Calculated properties

Within DFT (r2SCAN), neutral V_O in cubic ReYbBa2O6 (Fm-3m, cubic) (40-atom cell) is found to have a maximum atomic displacement in the host lattice of 0.089 Å.
Ag substituting for Mg in SrMg4Y3 (P4/mmm) (1 in 16) was studied in DFT (r2SCAN), where its density of electronic states g(E) within roughly 0.4 eV on either side of the Fermi level equals 0.903 states/eV per atom.
orthorhombic ZnSc2 (100) (Pnma, orthorhombic) (6.1 Å film) was studied in DFT (r2SCAN), where its ⟨d_NN⟩ equals 2.777 Å, its slab thickness between the outermost nuclei equals 5.793 Å and its minimum nearest-neighbour distance equals 2.678 Å.
Neutral H_i in tetragonal Ba2F2BrI (P4mm, tetragonal) (24-atom cell) was studied in r²SCAN+rVV10, where its M_tot per cell equals 1 μ_B and its largest single-site spin moment (m_max) equals 0.662 μ_B.
Pt2NiCuAl6 (P3m1) was studied in EAM (force field) (remark: without LO-TO splitting), where its ω_max(Γ) equals 344 1/cm.
hexagonal InPd3 (0001) (P6_3/mmc, hexagonal) (9.1 Å film) was studied in DFT (r2SCAN), where its surface formation energy equals 1.34 J/m².
Within DFT (PBEsol), tetragonal NiCs2Br5 (100) (I4mm, tetragonal) (18.8 Å film) is found to have an ionization potential of 5.80 eV.
Within DFT (LDA), cubic BiZnCu (110) (F-43m, cubic) (10.9 Å film) (remark: doubtful: it includes the strain energy of another functional's geometry) is found to have a surface formation energy of 0.73 J/m².